PtCrTi2 (#40) was studied in DFT-r2SCAN (remark: not the ground state; doubtful), where its mean atomic volume equals 15 Å³ per atom.
Within rev-vdW-DF2, Mo2TaSe6 (#8) (biaxially strained by -1.6% in the (001) plane) is found to have a mean atomic volume of 20 Å³ per atom.
Cu7ScO12 (#204) was studied in DFT-r2SCAN, where its mean atomic volume equals 9 Å³ per atom.
IrMn4Ta5 (#123) was studied in DFT-PBEsol, where its mean atomic volume equals 14 Å³ per atom.
Within DFT-PBEsol, BiBa2KO5 (#71) (biaxially strained by -1% in the (010) plane) is found to have a mean atomic volume of 18 Å³ per atom.
C2H9N4Te4P (#9) was studied in r2SCAN+D3(BJ), where its mean atomic volume equals 17 Å³ per atom.
Within PET-OMAD-S+D3(BJ) (machine-learned potential), C7H5Bi (Pc) is found to have a mean atomic volume of 11 Å³ per atom.
Within DFT-r2SCAN, ScGe3O6H3 (#160) is found to have a mean atomic volume of 14 Å³ per atom.
MoRu3 (Pmm2) (+1% uniaxial strain along [010]) was studied in DFT-PBEsol, where its mean atomic volume equals 14 Å³ per atom.
Within PET-OMat-S (machine-learned potential), Hg3Zn2SeTe4 (#71) is found to have a mean atomic volume of 26 Å³ per atom.
Na2SrSnSe4 (I-42m) was studied in DFT-PBEsol, where its mean atomic volume equals 28 Å³ per atom.
Within rev-vdW-DF2, CuMo2Ti3 (#123) is found to have a mean atomic volume of 15 Å³ per atom.